Computed values

compound & symmetry & system & functional & remark & result \\
\hline
silica (SiO2) & Cmc21 & - & r²SCAN & signs depend on the cell's orientation & clamped-ion electro-optic coefficient r13 -0.02 pm/V; clamped-ion electro-optic coefficient r42 0.12 pm/V; clamped-ion electro-optic coefficient r33 -0.11 pm/V; clamped-ion electro-optic coefficient r51 -0.02 pm/V; clamped-ion electro-optic coefficient r23 0.12 pm/V \\
ordered AgTe0.5Se0.5 & Cm & negative charge carriers (e⁻) & r²SCAN with spin–orbit coupling & The undoped crystal's own electrons and holes change the coefficient by 10 μV/K or more up to 10²¹ per cm³ at 300 K, up to 10²¹ at 600 K and up to 10²¹ at 900 K, and the second set's often at heavier doping and lower temperature too. Those values hang on the overlap, and on giving electrons and holes the same relaxation time. r2SCAN can close a real gap. HSE06 gives these bands no gap & Seebeck coefficient at 300 K and a carrier concentration of 1e+18 cm⁻³ -10 μV/K; Seebeck coefficient at 300 K and a carrier concentration of 1e+19 cm⁻³ -10 μV/K; Seebeck coefficient at 300 K and a carrier concentration of 1e+20 cm⁻³ -10 μV/K; Seebeck coefficient at 300 K and a carrier concentration of 1e+21 cm⁻³ -10 μV/K \\